Task: estimate the scalar-relativistic CCSD(T) result for a free pair of neutral sodium and manganese atoms (lowest electronic state found, head-on collision, by centre-of-mass energy) (remark: not checked against measurements; less sure, as one determinant describes the pair poorly).
Answer: distance of closest approach at 3 eV 1.901 Å

Q: What does r2SCAN molecular dynamics give for one impact of a neutral 30 eV Ar atom on graphite(0001) surface (incident along the normal, on a line that passes 0.70 Å from C at the top and 0.72 Å from C at the top, slab at 0 K, depths below the host's highest atom, negative above it) (remark: one trajectory, not a mean)?
A: The projectile depth d(t = 71 fs) is -1.32 Å, the projectile depth d(t = 96.4 fs) is -1.97 Å, the projectile depth d(t = 118 fs) is -2.58 Å, the projectile depth d(t = 137.3 fs) is -3.18 Å and the projectile depth d(t = 156.9 fs) is -3.81 Å.

Task: estimate the r2SCAN-D4/SMD//B3LYP-D4 result for the aqueous cleavage of the Ge-O bond of GeCl2(OH)-OGeH3 (a cluster model of GeO2) by acid hydrolysis with H3O⁺ (3 further explicit waters, etchant at 1 mol/L, associative path) (remark: this method missed its lab check; the change with temperature is unreliable).
Answer: log10 of the reaction rate per bond in 1/s from the Eyring equation at 80 °C with 1 M etchant 2.9 and log10 of the reaction rate per bond in 1/s from the Eyring equation at 160 °C with 1 M etchant 2.8

Q: What does HSE06 ΔSCF on r2SCAN geometries give for an O atom (neighbours In at 2.09 Å (which has 4 O), In at 2.12 Å (5 O), In at 2.19 Å (6 O), Zn at 2.30 Å (5 O); 2.5 Å from the defect) at interstitial H (charge -1; as H on metal; nearest metals In at 2.0 Å, In at 2.0 Å, Zn at 2.8 Å, In at 2.9 Å and In at 3.8 Å) in a-In-Zn-O (cation ratio In:Zn = 1:1) (remark: not checked against measurements; a learned potential made the glass; usually not the lowest form at this charge; without the cell's charged background, about 0.2 eV higher per unit of positive charge)?
A: The ΔEB(O 1s) with respect to the pristine-film O average is -0.50 eV.